DFT results

## t-phase ZrO2 (space group P42/nmc) with 6.25 cation% Sn, epitaxially strained to the (001) plane of the polar phase at 0% biaxial strain, in its own lowest-energy orientation, single Zr30Sn2O64 SQS
HSE06 on r2SCAN+rVV10 geometries results
remark: not checked against measurements
offset of the highest occupied level from that of the polar Pca2_1 film, aligned at the anions: -0.14 eV
conduction-band offset relative to the polar Pca21 film (anion-aligned): 0.26 eV

## t-Hf0.5Zr0.5O2:Lu (P42/nmc) with 6.25% Lu on the cation sublattice and 1.56% charge-compensating V_O on the O sublattice, epitaxially strained to the (001) plane of the polar phase at -2% biaxial strain, in its own lowest-energy orientation, single Hf15Zr15Lu2O63 SQS
HSE06 on r2SCAN+rVV10 geometries results
remark: not checked against measurements
offset of the highest occupied level from that of the polar Pca2_1 film, aligned at the anions: -0.02 eV
conduction-band offset relative to the polar Pca21 film (anion-aligned): 0.73 eV

## Be-substituted m-phase ZrO2 (P21/c) with a Be cation fraction of 3.12% and a compensating O-vacancy fraction of 1.56%, epitaxially strained to the (001) plane of the polar phase at +2% biaxial strain, in its own lowest-energy orientation, single Zr31BeO63 SQS
HSE06 on r2SCAN+rVV10 geometries results
remark: not checked against measurements
offset of the highest occupied level from that of the polar Pca2_1 film, aligned at the anions: -0.01 eV
conduction-band offset relative to the polar Pca21 film (anion-aligned): -0.02 eV

## Mg-doped antipolar orthorhombic Pbca HfO2 with 6.25% Mg on the cation sites and 3.12% charge-compensating O vacancies on the O sites, epitaxially strained to the (111) plane of the polar phase at 0% biaxial strain, in its own lowest-energy orientation, single Hf30Mg2O62 SQS
HSE06 on r2SCAN+rVV10 geometries results
remark: not checked against measurements
offset of the highest occupied level from that of the polar Pca2_1 film, aligned at the anions: -0.09 eV
conduction-band offset relative to the polar Pca21 film (anion-aligned): 0.10 eV

## Sn-doped antipolar orthorhombic Pbca HfO2 with 6.25% of the cation sites occupied by Sn, epitaxially strained to the (001) plane of the polar phase at 0% biaxial strain, in its own lowest-energy orientation, single Hf30Sn2O64 SQS
HSE06 on r2SCAN+rVV10 geometries results
remark: not checked against measurements
offset of the highest occupied level from that of the polar Pca2_1 film, aligned at the anions: -0.12 eV
conduction-band offset relative to the polar Pca21 film (anion-aligned): -0.04 eV

## t-HfO2:Er (P42/nmc) with 6.25% Er on the cation sublattice and 1.56% charge-compensating V_O on the O sublattice, epitaxially strained to the (001) plane of the polar phase at 0% biaxial strain, in its own lowest-energy orientation, single Hf30Er2O63 SQS
HSE06 on r2SCAN+rVV10 geometries results
remark: not checked against measurements; the tetragonal cell is distorted, and is tetragonal only on average; 4f levels left out
offset of the highest occupied level from that of the polar Pca2_1 film, aligned at the anions: -0.08 eV
conduction-band offset relative to the polar Pca21 film (anion-aligned): 1.09 eV

## tetragonal (P42/nmc) ZrO2 with Ba on 6.25% of the cation sites and compensating vacancies on 3.12% of the O sites, clamped to the polar phase's (111) plane at +2% biaxial strain, in its own lowest orientation, one quasi-random Zr30Ba2O62 cell
HSE06 on r2SCAN+rVV10 geometries results
remark: not checked against measurements; the polar phase is strongly distorted; the tetragonal cell is distorted, and is tetragonal only on average
offset of the highest occupied level from that of the polar Pca2_1 film, aligned at the anions: -0.03 eV
conduction-band offset relative to the polar Pca21 film (anion-aligned): -0.02 eV

## m-ZrO2 (P21/c), in-plane lattice fixed to the polar phase's (011) plane at 0% biaxial strain, most stable orientation of this phase
HSE06 on r2SCAN+rVV10 geometries results
remark: not checked against measurements
offset of the highest occupied level from that of the polar Pca2_1 film, aligned at the anions: -0.12 eV
conduction-band offset relative to the polar Pca21 film (anion-aligned): -0.12 eV

## tetragonal (P42/nmc) Hf0.5Zr0.5O2 with Gd on 12.5% of the cation sites and compensating vacancies on 3.12% of the O sites, clamped to the polar phase's (001) plane at 0% biaxial strain, in its own lowest orientation, one quasi-random Hf14Zr14Gd4O62 cell
HSE06 on r2SCAN+rVV10 geometries results
remark: not checked against measurements; the tetragonal cell is distorted, and is tetragonal only on average; 4f levels left out
offset of the highest occupied level from that of the polar Pca2_1 film, aligned at the anions: 0.02 eV
conduction-band offset relative to the polar Pca21 film (anion-aligned): 0.20 eV

## Ca-doped antipolar orthorhombic Pbca Hf0.5Zr0.5O2 with 6.25% Ca on the cation sites and 3.12% charge-compensating O vacancies on the O sites, epitaxially strained to the (001) plane of the polar phase at 0% biaxial strain, in its own lowest-energy orientation, single Hf15Zr15Ca2O62 SQS
HSE06 on r2SCAN+rVV10 geometries results
remark: not checked against measurements
offset of the highest occupied level from that of the polar Pca2_1 film, aligned at the anions: -0.11 eV
conduction-band offset relative to the polar Pca21 film (anion-aligned): 0.07 eV

## Mg-doped antipolar orthorhombic Pbca Hf0.5Zr0.5O2 with 6.25% Mg on the cation sites and 3.12% charge-compensating O vacancies on the O sites, epitaxially strained to the (111) plane of the polar phase at 0% biaxial strain, in its own lowest-energy orientation, single Hf15Zr15Mg2O62 SQS
HSE06 on r2SCAN+rVV10 geometries results
remark: not checked against measurements
offset of the highest occupied level from that of the polar Pca2_1 film, aligned at the anions: -0.05 eV
conduction-band offset relative to the polar Pca21 film (anion-aligned): -0.06 eV

## t-Hf0.5Zr0.5O2:Sr (P42/nmc) with 3.12% Sr on the cation sublattice and 1.56% charge-compensating V_O on the O sublattice, epitaxially strained to the (111) plane of the polar phase at -3% biaxial strain, in its own lowest-energy orientation, single Zr16Hf15SrO63 SQS
HSE06 on r2SCAN+rVV10 geometries results
remark: not checked against measurements; the tetragonal cell is distorted, and is tetragonal only on average
offset of the highest occupied level from that of the polar Pca2_1 film, aligned at the anions: 0.00 eV
conduction-band offset relative to the polar Pca21 film (anion-aligned): 0.18 eV

## Ce-alloyed polar Pca2₁ HfO2 with Ce on 12.5% of cation sites, epitaxially strained to the (111) plane of the polar phase at 0% biaxial strain, in its own lowest-energy orientation, single Hf28Ce4O64 SQS
HSE06 on r2SCAN+rVV10 geometries results
remark: not checked against measurements
offset of the highest occupied level from that of the polar Pca2_1 film, aligned at the anions: 0.00 eV
conduction-band offset relative to the polar Pca21 film (anion-aligned): 0.00 eV

## t-Hf0.5Zr0.5O2 (space group P42/nmc) with uncompensated vacancies on 1.56% of the O sublattice, epitaxially strained to the (001) plane of the polar phase at 0% biaxial strain, in its own lowest-energy orientation, single Hf16Zr16O63 SQS
HSE06 on r2SCAN+rVV10 geometries results
remark: not checked against measurements
offset of the highest occupied level from that of the polar Pca2_1 film, aligned at the anions: 0.23 eV
conduction-band offset relative to the polar Pca21 film (anion-aligned): 0.12 eV

## t-ZrO2 (space group P42/nmc) with uncompensated vacancies on 3.12% of the O sublattice, in its most stable orientation for a coherent match to the (001) plane of the polar polymorph under 0% biaxial strain, Zr32O62 supercell
HSE06 on r2SCAN+rVV10 geometries results
remark: not checked against measurements
offset of the highest occupied level from that of the polar Pca2_1 film, aligned at the anions: 0.46 eV
conduction-band offset relative to the polar Pca21 film (anion-aligned): 0.19 eV

## monoclinic (P21/c) Hf0.5Zr0.5O2 with Y on 12.5% of the cation sites and compensating vacancies on 3.12% of the O sites, clamped to the polar phase's (001) plane at 0% biaxial strain, in its own lowest orientation, one quasi-random Hf14Zr14Y4O62 cell
HSE06 on r2SCAN+rVV10 geometries results
remark: not checked against measurements
offset of the highest occupied level from that of the polar Pca2_1 film, aligned at the anions: -0.06 eV
conduction-band offset relative to the polar Pca21 film (anion-aligned): -0.20 eV